hexagonal KZr3O2N2 (space group P63mc)
functional: PBEsol
shear modulus of elasticity: 96 GPa
Young's modulus E: 241 GPa

triclinic MgRu2OsGeSi3 (space group P-1)
functional: r2SCAN
shear modulus of elasticity: 113 GPa
Young's modulus E: 282 GPa

CaAu (space group Pnma)
functional: r2SCAN
shear modulus of elasticity: 22 GPa
Young's modulus E: 58 GPa

orthorhombic Ti3Al2Si4 (space group Amm2)
functional: r2SCAN
shear modulus of elasticity: 104 GPa
Young's modulus E: 246 GPa

V3W2O12 (space group Pbcn)
functional: r2SCAN
shear modulus of elasticity: 36 GPa
Young's modulus E: 94 GPa

trigonal Zr2O2Te (space group P-3m1)
functional: r2SCAN
shear modulus of elasticity: 25 GPa
Young's modulus E: 72 GPa

BaSc2Te4 (space group Cmcm)
functional: r2SCAN
shear modulus of elasticity: 23 GPa
Young's modulus E: 59 GPa

trigonal La3BiS2 (space group P-3m1)
functional: r²SCAN+rVV10
shear modulus of elasticity: 39 GPa
Young's modulus E: 100 GPa